Simulation summary

We ran r2SCAN meta-GGA on a sheet of Bi2Sb2STe5 and found that its electron affinity χ is 4.41 eV. When a (100)-oriented AlB2P2As surface (space group C2) (d_slab = 15.4 Å) is calculated with HSE12s+SOC, the electron affinity χ is 4.21 eV. When a (100)-oriented Zn6S5Te surface (space group C2) (d_slab = 11.6 Å) is calculated with HISS, the electron affinity χ is 3.21 eV. When the (10-11) surface of SrRu2O6 (space group P63/mcm) (4.1 Å film) is calculated with DFT (PBEsol), the electron affinity χ is 5.38 eV. When the (001) surface of KTlCl4 (space group I41/a) (11.3 Å film) is calculated with HSE06 hybrid DFT, the electron affinity χ is 4.61 eV. We ran DFT (PBEsol) on a (100)-oriented In2Al3P2As3 surface (space group C2) (d_slab = 9.1 Å) and found that its electron affinity χ is 3.87 eV. When a two-dimensional structure of InSbTe3 (space group Pnma) (layer number N = 1) is calculated with r2SCAN+D3(BJ), the electron affinity χ is 4.15 eV. We ran DFT (PBEsol) on the (0001) surface of Cs2ThI6 (space group P-3m1) (20.5 Å film) and found that its electron affinity χ is 2.73 eV.